Computed values

TaMoC (space group No. 129) was studied in r2SCAN, where its atomic volume equals 13 Å3/atom. Within r2SCAN, PdGeO4 (space group Cmmm) is found to have an atomic volume of 10 Å3/atom. Zr2Mo2Si (space group No. 2) was studied in r2SCAN, where its atomic volume equals 18 Å3/atom. Within r2SCAN, Pa2HfO7 (space group R-3m) is found to have an atomic volume of 13 Å3/atom. Within r2SCAN, Cr5B (space group No. 119) is found to have an atomic volume of 11 Å3/atom. YBi2SbTe6 (space group No. 6) was studied in r²SCAN+rVV10, where its atomic volume equals 35 Å3/atom. Within r2SCAN, CsLiFeCrV2O9 (space group No. 11) is found to have an atomic volume of 15 Å3/atom. Within r2SCAN, K4Ag3SnF14 (space group No. 166) is found to have an atomic volume of 17 Å3/atom. Within r2SCAN, AuSnO3 (space group No. 65) is found to have an atomic volume of 13 Å3/atom. NbP2Se7 (space group No. 12) (without spin polarization) was studied in r²SCAN+rVV10, where its atomic volume equals 28 Å3/atom. HgGaBiSe (space group No. 186) was studied in r²SCAN+rVV10, where its atomic volume equals 30 Å3/atom. InGaS (space group No. 156) was studied in r²SCAN+rVV10, where its atomic volume equals 22 Å3/atom.